1. AlMgY<sub>2</sub> [P4/mmm]: GGA-PBEsol lowest optical phonon at the zone centre (negative if imaginary) 112.6 cm⁻¹, resistivity from phonons at 300 K (in the basal plane) 45.39 μΩ cm, resistivity from phonons at 300 K (along c) 39.91 μΩ cm, electron-phonon coupling constant λ 0.294, electrons' mean free path at 300 K 6.087 nm
2. NS<sub>3</sub>Y<sub>4</sub> [I4/mmm]: GGA-PBEsol theoretical band gap 0.00 eV
3. BeHg3Se2Te2 [Pmm2]: TM volume 28.4 Å³/atom
4. NiO<sub>6</sub>Zn<sub>5</sub> [C2/m]: rigid-ion Morse (force field) (remark: without LO-TO splitting) highest zone-center phonon 724 cm-1
5. AsLaRu<sub>2</sub>Si [I4mm], at 2 GPa: GGA-PBEsol theoretical band gap 0.00 eV
6. ordered Al<sub>0.75</sub>In<sub>0.25</sub>Se [Pm-3m], +1.6% uniaxial strain along [110], other dimensions held: HSE06 hybrid DFT density of states within about 0.2 eV of the Fermi level 0.356 states/eV per atom, energy relative to the unstrained cell 1.501 meV/atom, uniaxial stress, positive in tension 1.499 GPa
7. SiGe3S4Se4 [P1]: DFT-LDA volume 24.1 Å³/atom
8. Cd<sub>3</sub>MgSSe<sub>3</sub> [R3m], +2% biaxial strain in the (0001) plane: r2SCAN meta-GGA volume 27.9 Å³/atom
9. Li<sub>4</sub>P<sub>2</sub>Sr [R-3m]: GGA-PBEsol formation energy -0.85 eV/atom
10. Hf<sub>2</sub>N<sub>6</sub>NbTa<sub>3</sub> [P-6m2]: DFT-LDA density of states within about 0.4 eV of the Fermi level 0.267 states/eV per atom
11. AlGa<sub>2</sub>Ti [I-4m2]: GGA-PBEsol (remark: without LO-TO splitting) highest zone-center phonon 297 cm-1
12. MoTa2W3 [P4/mmm]: GGA-PBEsol density of states within about 0.2 eV of the Fermi level 0.415 states/eV per atom, shear modulus (Hill average) 121.0 GPa, Young's modulus (Hill average) 317.2 GPa, elastic constant C11 466.0 GPa, elastic constant C12 186.0 GPa, elastic constant C13 184.2 GPa
13. Au2In [Cmc21]: PET-OMat-S (machine-learned potential) (remark: doubtful: it relaxed to a cell whose proportions differ from the given one's by over 8%; without LO-TO splitting) highest zone-center phonon 150 cm-1
14. AgHSe [Aem2]: DFT-LDA formation energy -0.03 eV/atom
15. CdIr<sub>3</sub>Mg<sub>2</sub>Ru<sub>3</sub>Ti<sub>3</sub> [Imm2]: MACE-MPA-0 (machine-learned potential) bulk modulus 186 GPa
16. Co<sub>2</sub>NiSi<sub>2</sub> [P3m1], on the lattice of NiCo2Ge2: r2SCAN meta-GGA density of states within about 0.2 eV of the Fermi level 0.794 states/eV per atom, Drude plasma energy (mean over directions) 4.041 eV, Drude plasma energy (in the basal plane) 4.411 eV, Drude plasma energy (along c) 3.175 eV, resistivity times mean free path, ρλ (mean over directions) 11.36 10⁻¹⁶ Ω m², resistivity times mean free path, ρλ (in the basal plane) 9.456 10⁻¹⁶ Ω m²